Computed values

compound & theory & remark & result \\
\hline
BaF$_{2}$(111) deposited on GdTaO$_{4}$(010) & r2SCAN+rVV10 with HSE06 band edges & 4f levels left out & valence band offset (BaF$_{2}$ relative to GdTaO$_{4}$) -1.65 eV; conduction band offset (BaF$_{2}$ relative to GdTaO$_{4}$) 1.59 eV \\
CuCl(110) deposited on CuAlS$_{2}$(101), fit 2 & r2SCAN+rVV10 with HSE06 band edges & - & valence band offset (CuCl relative to CuAlS$_{2}$) 0.419 eV; conduction band offset (CuCl relative to CuAlS$_{2}$) -0.353 eV \\
BaO(100) deposited on Th$_{3}$N$_{4}$(0001) & r2SCAN+rVV10 with HSE06 band edges & - & valence band offset (BaO relative to Th$_{3}$N$_{4}$) -1.40 eV; conduction band offset (BaO relative to Th$_{3}$N$_{4}$) -0.408 eV \\
KZnF$_{3}$(110) deposited on SiGe(110) & r2SCAN+rVV10 with HSE06 band edges & - & valence band offset (KZnF$_{3}$ relative to SiGe) -4.53 eV; conduction band offset (KZnF$_{3}$ relative to SiGe) 0.842 eV \\
I4/mmm Rb2HgO2(001) on Fd-3m CoAl2O4(100) & r2SCAN+rVV10 with HSE06 band edges & - & valence band offset (Rb$_{2}$HgO$_{2}$ relative to CoAl$_{2}$O$_{4}$) -0.297 eV; conduction band offset (Rb$_{2}$HgO$_{2}$ relative to CoAl$_{2}$O$_{4}$) -1.99 eV \\
MgCl$_{2}$(0001) deposited on La$_{2}$O$_{2}$S(01$\bar{1}$1), fit 3 & r2SCAN+rVV10 with HSE06 band edges & - & valence band offset (MgCl$_{2}$ relative to La$_{2}$O$_{2}$S) -3.39 eV; conduction band offset (MgCl$_{2}$ relative to La$_{2}$O$_{2}$S) -0.470 eV \\
AlN(11$\bar{2}$0) deposited on 4H SiC(11$\bar{2}$0) & r2SCAN+rVV10 with HSE06 band edges & - & valence band offset (AlN relative to SiC) -1.99 eV; conduction band offset (AlN relative to SiC) 0.516 eV \\
CaTiO$_{3}$(010) deposited on TiO$_{2}$(112) (I4$_{1}$/amd) & r2SCAN+rVV10 with HSE06 band edges & - & valence band offset (CaTiO$_{3}$ relative to TiO$_{2}$) 0.125 eV; conduction band offset (CaTiO$_{3}$ relative to TiO$_{2}$) 0.460 eV \\
Fm-3m RbF(100) on Ibam SiS2(010) & r2SCAN+rVV10 with HSE06 band edges & - & valence band offset (RbF relative to SiS$_{2}$) -0.782 eV; conduction band offset (RbF relative to SiS$_{2}$) 3.08 eV \\
monoclinic BiVO$_{4}$(11$\bar{1}$) deposited on NdNbO$_{4}$(110) & r2SCAN+rVV10 with HSE06 band edges & 4f levels left out & valence band offset (BiVO$_{4}$ relative to NdNbO$_{4}$) 0.601 eV; conduction band offset (BiVO$_{4}$ relative to NdNbO$_{4}$) -1.44 eV \\
P63mc BeO(0001)A on C2/c CaAl4O7(100), fit 2 & r2SCAN+rVV10 with HSE06 band edges & - & valence band offset (BeO relative to CaAl$_{4}$O$_{7}$) -1.57 eV; conduction band offset (BeO relative to CaAl$_{4}$O$_{7}$) 2.15 eV \\
Fm-3m KBr(100) on Fm-3m SnTe(100) & r2SCAN+rVV10 with HSE06 band edges & - & valence band offset (KBr relative to SnTe) -3.24 eV; conduction band offset (KBr relative to SnTe) 2.02 eV \\
CaO$_{2}$H$_{2}$(0001) deposited on CaMg$_{2}$N$_{2}$(0001) & r2SCAN+rVV10 with HSE06 band edges & - & valence band offset (CaO$_{2}$H$_{2}$ relative to CaMg$_{2}$N$_{2}$) -2.92 eV; conduction band offset (CaO$_{2}$H$_{2}$ relative to CaMg$_{2}$N$_{2}$) -0.0797 eV \\
InGaSb$_{2}$(100) [zincblende (110)] deposited on ZnSe(110) & r2SCAN+rVV10 with HSE06 band edges & - & valence band offset (InGaSb$_{2}$ relative to ZnSe) 1.32 eV; conduction band offset (InGaSb$_{2}$ relative to ZnSe) -0.911 eV \\
cubic CdS(110) deposited on BaSnO$_{3}$(110) & r2SCAN+rVV10 with HSE06 band edges & - & valence band offset (CdS relative to BaSnO$_{3}$) 1.30 eV; conduction band offset (CdS relative to BaSnO$_{3}$) 0.825 eV \\
ZnTe(110) deposited on Na$_{2}$Te(111), fit 2 & r2SCAN+rVV10 with HSE06 band edges & - & valence band offset (ZnTe relative to Na$_{2}$Te) 0.132 eV; conduction band offset (ZnTe relative to Na$_{2}$Te) -0.554 eV \\